Calculated properties

Calculations on Sc6Pd5Ag (Immm) with r2SCAN yield an average volume per atom of 18.2 Å3/atom.
Calculations on tetragonal Th2SbN2 (I4/mmm, #139) with r2SCAN yield an ε′(633 nm) of 5.4 and an absorptive part ε2 of the complex permittivity for 633 nm light of 1.3.
Calculations on monoclinic Ac2MgNpS6 (P2_1/c, #14) with r2SCAN+rVV10 yield an enthalpy of formation of -2.19 eV/atom.
With HSE06, we obtain for infinite-layer SrCuO2 (P4/mmm, #123) a theoretical energy gap of 2.06 eV. In the lab, SrCuO2 (phase not stated) shows an optical gap of 1.8 eV (charge-transfer gap).
Calculations on monoclinic Ba5PuS6 (C2/m, #12) with HSE06 yield a theoretical energy gap of 0.00 eV.
With r2SCAN, we obtain for Hf2MoSn (P4/mmm) a mean Bader effective charge QB of Hf of 1.08 e, a mean Bader effective charge QB of Mo of -1.03 e and a mean Bader effective charge QB of Sn of -1.12 e.
With HSE06, we obtain for monoclinic Cs2Pb2TeSe2 (C2/m, #12) a theoretical direct gap Eg^dir of 0.78 eV, a theoretical Eg (with SOC) of 0.57 eV and a theoretical SOC-corrected minimum direct gap of 0.57 eV.
With r2SCAN, we obtain for orthorhombic CuScSnS3 (Pnma, #62) a copper electric field gradient (Vzz) of -1.88 ×10²¹ V/m², a (Vxx − Vyy)/Vzz at the Cu site of 0.38, a magnitude of the Cu quadrupole coupling constant of 9.98 MHz, a highest NQR transition frequency for Cu of 5.11 MHz, a scandium electric field gradient (Vzz) of 0.72 ×10²¹ V/m² and a (Vxx − Vyy)/Vzz at the Sc site of 0.78.